Simulation summary

compound; symmetry; case; theory; remark; result
InNbO4; P2/c; Lu substituting for Nb, 1 in 4; SCAN+rVV10; doubtful: it includes the strain energy of another functional's geometry; substitution energy 3.7 eV
BaAu3Si; C2/m; -; rev-vdW-DF2; -; near-Fermi-level density of states (DOS, window half-width ≈ 0.4 eV) 0.409 states/eV per atom
Sr2AgGa3Ge4; C222; -; DFT-PBEsol; -; near-Fermi-level density of states (DOS, window half-width ≈ 0.4 eV) 0.314 states/eV per atom
Ca2TeO5; C2/c; neutral Te vacancy, 32-atom cell; DFT (LDA); doubtful; calculated widest band gap in the vicinity of the Fermi level 1.087 eV
Ga8TeSe5S2; Pm; neutral Ga monovacancy (V_{Ga}) (site 5 of 8), calculated in a cell of 32 atoms; r2SCAN+D3(BJ)-ATM; -; "calculated widest band gap in the vicinity of the Fermi level 1.192 eV; calculated E_gap (HOMO-LUMO) 0.000 eV"
MgCdSSe; Pm; (010) surface, 18.7-Å-thick slab; SevenNet-l3i5 (machine-learned potential); -; E_surf 0.4 J m-2
Sn2TiPtS4Te4; Cm; -; DFT-r2SCAN; -; "near-Fermi-level density of states (DOS, window half-width ≈ 0.4 eV) 0.279 states/eV per atom; excess enthalpy over a mechanical mixture of Imm2 SnPtS2Te2 and Imm2 SnTiS2Te2 3.823 meV atom⁻¹"
MnRuRh2Ga2; Cm; -; DFT-HSE06; -; formation enthalpy -0.7 eV/atom
La4Pt; I4/m; neutral Pt monovacancy (V_{Pt}), calculated in a cell of 25 atoms; DFT-r2SCAN; -; near-Fermi-level density of states (DOS, window half-width ≈ 0.4 eV) 1.319 states/eV per atom
SiN2; Pa-3; As incorporated on the Si sublattice (As_{Si}), site fraction 1/8; DFT (LDA); doubtful: it includes the strain energy of another functional's geometry; substitution energy 5.8 eV
TbPo; Fm-3m; -; LDA+U; -; calculated band gap Eg 0.0 eV
Ba2AuP; R3m; (11-20) surface, 9.1-Å-thick slab; BEEF-vdW; doubtful: it includes the strain energy of another functional's geometry; E_surf 0.5 J m-2
La6SbTe3S2; C2/m; (010) surface, 6.5-Å-thick slab; BEEF-vdW; -; WF 2.9 eV
CsMnF4; P4/n; Cd incorporated on the Mn sublattice (Cd_{Mn}), site fraction 1/4; DFT (LDA); doubtful: it includes the strain energy of another functional's geometry; substitution energy 2.0 eV
Hf2MoPtSi2; Pmn21; V substituting for Hf (9-fold site), 1 in 8; DFT-HSE06; -; substitution energy 1.2 eV
RuCoAl; F-43m; neutral Al monovacancy (V_{Al}), calculated in a cell of 24 atoms; DFT-PBEsol; -; "near-Fermi-level density of states (DOS, window half-width ≈ 0.4 eV) 1.297 states/eV per atom; near-EF spin polarization 2.19 %; total spin magnetic moment of the cell 3.748 Bohr magnetons; highest spin moment of any atom 1.702 Bohr magnetons"
W3Se2Te4; P-6m2; I incorporated on the Se sublattice (I_{Se}), site fraction 1/8; DFT (LDA); doubtful: it includes the strain energy of another functional's geometry; substitution energy 1.4 eV
La2RhBi4; P-4m2; Pb substituting for Bi (site 2 of 3), 1 in 16; DFT-HSE06; -; substitution energy 0.4 eV
WTiMo2Te8; P1; -; rev-vdW-DF2; -; near-Fermi-level density of states (DOS, window half-width ≈ 0.4 eV) 0.471 states/eV per atom
Cd3HgS2Se2; R3m; -; DFT (LDA); doubtful: it includes the strain energy of another functional's geometry; formation enthalpy -0.5 eV/atom
NiCu; C2/m; (001) surface, 8.5-Å-thick slab; DFT-r2SCAN; doubtful; near-EF spin polarization -62.51 %
Y2CuAl3; P3m1; (11-20) surface, 8.9-Å-thick slab; DFT-HSE06; -; calculated band gap Eg 0.0 eV
SrHOI; Pnma; (010) surface, 10.5 Å film; DFT-HSE06; -; E_surf 0.4 J m-2
NbCuSe2; P63mc; (11-20) surface, 8.8-Å-thick slab; DFT-HSE06; doubtful: it includes the strain energy of another functional's geometry; E_surf 1.0 J m-2